Computed values

## Fe4Ni2AlGa in P-4m2, superlattice period 2 + 2
PBEsol results
formation energy: -0.2 eV per atom

## Mg2Cd2Hg2S4TeSe in Cm, 1 + 1 superlattice
r2SCAN results
formation energy: -0.8 eV per atom

## YLuH2ClI3 in P3m1, superlattice period 2 + 2
rVV10 results
formation energy: -1.5 eV per atom

## Bi4TeSeS in R-3m, superlattice period 2 + 2
LDA results
formation energy: -0.2 eV per atom

## Cu2C2N2SeS in P3m1, superlattice period 1 + 1
r2SCAN results
formation energy: 0.2 eV per atom

## Zn3Co in I4/mmm
vdW-DF-cx results
remark: doubtful: it includes the strain energy of another functional's geometry
formation energy: -0.1 eV per atom

## Hf2RuRh in P4/mmm, superlattice period 3 + 3
PBEsol results
formation energy: -0.8 eV per atom

## Ti3Mn3O in P31m, superlattice period 1 + 1
r2SCAN results
remark: doubtful: it includes the strain energy of another functional's geometry
formation energy: -0.6 eV per atom

## Ti4CrWAl4 in P4/m
r2SCAN results
formation energy: -0.2 eV per atom

## K6OS2 in P-3m1
HSE06 results
remark: doubtful: it includes the strain energy of another functional's geometry
formation energy: -1.0 eV per atom

## Cs3CuAgI in Pmma, superlattice period 2 + 2
WC results
remark: doubtful: it includes the strain energy of another functional's geometry
formation energy: -0.4 eV per atom

## Hf2ZrTaW4Si4 in Aem2, superlattice period 2 + 2
r2SCAN results
formation energy: -0.4 eV per atom